ωB97M-V/SMD//B3LYP-D4 with no outer waters predicts that the dication [Bi(C2H7NO)(OH)(H2O)3]²⁺ in water (pentagonal pyramidal, singlet, ligand bound by 1 alcohol OH and 1 amine N, protonated at coordinated alcohol O; ligand, in any protonation state: ethanolamine) has a WBI(Bi–N_amine) of 0.41, a WBO(Bi–OH, ligand alcohol) of 0.23, a Bi-OH bond order (Wiberg) of 0.73, a lowest Bi–OH2 Wiberg bond index of 0.18 and a maximum bismuth–water bond order (Wiberg) of 0.23.